Calculated properties

crystal  case  functional  remark  result
free-standing rutile (P42/mnm) GeO2(101) slab with 6 cation layers  in-plane lattice relaxed, with areas as cut, bare  r²SCAN+rVV10  this method missed its lab check  deviation of the cation interplanar spacing d_1,2 from its bulk value (planes indexed from the surface, averaged over the two film surfaces) -1.0 %; deviation of the cation interplanar spacing d_2,3 from its bulk value (planes indexed from the surface, averaged over the two film surfaces) 1.4 %; deviation of the cation interplanar spacing d_3,4 from its bulk value (planes indexed from the surface, averaged over the two film surfaces) 0.5 %
freestanding (111)-oriented HfO2 thin film 10 cation layers thick, cut from the ferroelectric orthorhombic Pca2_1 phase  polar axis c, with 4 H2O taken up on each face and 1 × (H⁺ taken off on the positive face and H⁺ added on the negative face) per 45 Å² cell  r²SCAN+rVV10  not checked against measurements  percent change in the distance between cation planes 1 and 2 with respect to the bulk (counting from the positively polarized surface) 0.1 %; percent change in the distance between cation planes 2 and 3 with respect to the bulk (counting from the positively polarized surface) 0.0 %; percent change in the distance between cation planes 3 and 4 with respect to the bulk (counting from the positively polarized surface) 0.0 %; percent change in the distance between cation planes 4 and 5 with respect to the bulk (counting from the positively polarized surface) 0.0 %; percent change in the distance between cation planes 5 and 6 with respect to the bulk (counting from the positively polarized surface) 0.0 %; percent change in the distance between cation planes 6 and 7 with respect to the bulk (counting from the positively polarized surface) 0.0 %
freestanding (101)-oriented Hf0.5Zr0.5O2 thin film 8 cation layers thick, cut from the ferroelectric orthorhombic Pca2_1 phase  polar axis c, Hf and Zr in alternate planes, with 1 × (3 O replaced by 2 N) on each face per 37 Å² cell, faces named by its polarization as cut  r²SCAN+rVV10  not checked against measurements; the film left that phase as it relaxed, and what it became depends on the search  percent change in the distance between cation planes 1 and 2 with respect to the bulk (counting from the positively polarized surface) -18.9 %; percent change in the distance between cation planes 2 and 3 with respect to the bulk (counting from the positively polarized surface) 6.6 %; percent change in the distance between cation planes 3 and 4 with respect to the bulk (counting from the positively polarized surface) 6.1 %; percent change in the distance between cation planes 4 and 5 with respect to the bulk (counting from the positively polarized surface) 6.1 %; percent change in the distance between cation planes 5 and 6 with respect to the bulk (counting from the positively polarized surface) 6.4 %; percent change in the distance between cation planes 6 and 7 with respect to the bulk (counting from the positively polarized surface) 6.4 %